DFT results

| Formula | System | Theory | Remark | Si-Ge internuclear distance across the new bond in the optimized product structure [Å] | H-Ge internuclear distance across the new bond in the optimized product structure [Å] |
|---|---|---|---|---|---|
| H-covered Ge(110) surface, apart from the reacting sites | reaction Si2H6(g) → Si2H5* + H* (dissociative adsorption) at two bonded surface atoms (bare Ge and bare Ge), surface supercell of 1.36 nm² | r2SCAN+rVV10 | - | 2.40 | 1.54 |
| bare Si(001)-2×1 surface | reaction SiH4(g) → SiH3* + H* (dissociative adsorption) at neighbouring atoms of two dimers in one row (bare Ge and bare Ge), surface supercell of 2.36 nm² | r2SCAN+rVV10 | a state with two lone dangling bonds may have a lower, spin-polarized form | 2.37 | 1.53 |